Simulation summary

crystal & space group & system & theory & remark & result \\
\hline
CoAg$_6$Al & P4/mmm & - & PET-OMat-S (machine-learned potential) & not the ground state & elastic constant C44 45.87 GPa; highest zone-centre vibration of the computed cell 192.8 cm⁻¹; Poisson's ratio (Hill average) 0.370; longitudinal speed of sound in a polycrystal 3.817 km/s; transverse speed of sound in a polycrystal 1.735 km/s; elastic Debye temperature 227.7 K \\
SZO & Pnma & +2% equibiaxial strain in (100) & DFT (r2SCAN) & - & mean electron mass 0.66 m_e \\
Zn$_3$PrBi$_2$ & P$\bar{3}$m1 & +3.6% equibiaxial strain in (0001) & DFT (PBEsol) & - & lattice constant a 5.093 Å; lattice constant c 6.271 Å; density 8.900 g/cm³; mean distance to the nearest neighbour 2.981 Å; shortest distance from Zn to its first shell of neighbours 2.904 Å; longest distance from Zn to its first shell of neighbours 3.367 Å \\
Fe$_4$IrPdGe$_2$ & P$\bar{4}$m2 & - & DFT (PBEsol) & - & lattice constant a 3.892 Å; lattice constant c 6.647 Å; density 11.01 g/cm³; mean distance to the nearest neighbour 2.545 Å \\
ScTiSnN & P$\bar{3}$m1 & - & PET-MAD-S 1.6 (machine-learned potential) & - & elastic constant C44 90.39 GPa; Poisson's ratio (Hill average) 0.215; longitudinal speed of sound in a polycrystal 6.189 km/s; transverse speed of sound in a polycrystal 3.727 km/s; elastic Debye temperature 491.9 K \\
TiBi$_2$Sb & Cmc2$_1$ & - & DFT (r2SCAN) & - & calculated band gap 0.00 eV \\
Rh$_5$Pt$_3$ & I$\bar{4}$m2 & cell parameters taken from Co$_5$Pt$_3$ & optPBE-vdW & - & density of states within about 0.2 eV of the Fermi level 1.341 states/eV per atom \\
Ag$_3$CuBr$_8$ & R$\bar{3}$m & - & MACE-MPA-0 (machine-learned potential) & - & volume 26.3 Å³/atom \\
C$_2$H$_7$NS & Cc & - & r2SCAN+D3(BJ) & - & mean electron mass 1.24 m_e \\
Sc$_2$AuSi$_3$ & P$\bar{6}$m2 & - & DFT (PBEsol) & - & volume 16.7 Å³/atom \\
CaCoIn2 & Cmcm & - & DFT (r2SCAN) & - & volume 21.3 Å³/atom \\
Mg3Pb3Se2Te4 & P3m1 & - & hybrid DFT (HSE06) & - & energy of formation -0.74 eV/atom \\